{"formula": "black dioptase (copper metasilicate)", "sg": "R3̄", "case": "(101̄1) slab", "xc": "DFT-r2SCAN", "VBM depth below vacuum [eV]": 6.6}
{"formula": "CuGa₃As₂Se₂", "sg": "P4̄m2", "xc": "r2SCANh", "calculated direct gap Eg^dir [eV]": 0.93, "calculated band-gap energy (incl. SOC) [eV]": 0.87, "calculated density [g/cm^3]": 5.43, "signed distance to the hull of all other phases (positive above) [meV/atom]": 10}
{"formula": "IrSb₇Te₁₆F₄₈", "sg": "P1", "xc": "r2SCAN+rVV10", "calculated density [g/cm^3]": 5.02, "signed distance to the hull of all other phases (positive above) [meV/atom]": 120, "cohesive energy Ec [eV/atom]": 3.46}
{"formula": "GdZrSb", "sg": "I4/mmm", "xc": "DFT-r2SCAN", "ΔEf [eV/atom]": -0.9}
{"formula": "InAl₂N₃", "sg": "Cm", "xc": "r2SCAN+rVV10", "bulk modulus K [GPa]": 184}
{"formula": "In₂TeSe", "sg": "P6̄m2", "case": "start: r²SCAN", "xc": "G₀W₀@r2SCAN", "minimum direct gap from r²SCAN-based G₀W₀ [eV]": 0.99, "r2SCAN-based G0W0 direct–fundamental gap difference [eV]": 0.00}
{"formula": "LaMg6Zn2", "sg": "P4/mmm", "case": "(001) surface", "xc": "DFT-r2SCAN", "remark": "on the first side of (001), nearest to Mg", "r2SCAN activation energy for H₂ dissociation from the gas phase [eV]": 0.78, "TS energy for H₂ bond scission calculated with the r2SCAN meta-GGA [eV]": 0.78}
{"formula": "K₂Zn₃S₄(001) surface", "sg": "Ibam", "xc": "r2SCAN+rVV10", "VBM depth below vacuum [eV]": 3.0}
{"formula": "corundum-type thallium(III) oxide(112̄6) surface", "xc": "DFT-r2SCAN", "E_surf [J m⁻²]": 0.9}
{"formula": "Mg₂CdO₃", "sg": "Cmc2₁", "xc": "a search for surface states (r2SCAN)", "remark": "may differ on a face or cut of like energy", "calculated portion of the bandgap spanned by surface states [eV]": 0.29, "calculated energy by which filled surface states extend into the bandgap [eV]": 0.26, "calculated extent of unoccupied surface states into the band gap [eV]": 0.03}
{"formula": "Na₂₄Er₇LuBr₄₈", "sg": "P1̄", "xc": "DFT-HSE06", "remark": "4f levels left out", "calculated band-gap energy (incl. SOC) [eV]": 5.39}
{"formula": "Mg₃HfCu₈(0001) surface", "sg": "P3m1", "xc": "DFT-r2SCAN", "E_surf [J m⁻²]": 1.4}
{"formula": "Th2ZnGa3", "sg": "Fmmm", "case": "(101) surface", "xc": "r2SCAN+rVV10", "E_surf [J m⁻²]": 1.8}
{"formula": "calcite-type indium borate", "case": "Mg_In defect", "xc": "the study of a defect (r2SCAN, against HSE06's band edges, with one trapped carrier's self-interaction removed)", "defect formation energy at mid-gap under the most favorable growth conditions [eV]": 0.49}
{"formula": "wolframite-type manganese molybdate", "xc": "r2SCAN+U", "elongation of the crystal's equilibrium form": 1.126, "degree of flatness of the equilibrium particle shape": 1.41, "Wulff area fraction of the main facet family [%]": 26, "average surface energy γ_avg of the Wulff particle [J m⁻²]": 0.65, "nanoparticle formation energy (size 5 nm) [eV/atom]": -2.006, "particle sphericity from the Wulff construction": 0.90}
{"formula": "TlSn2Br5", "sg": "I4/mcm", "case": "ion: Br, by: vacancy, directions: 1", "xc": "a search for hops corrected in HSE06 (with a learned potential, which alone relaxed some or all structures)", "Em(V_Br) along the lowest-barrier path (HSE06) [eV]": 0.285}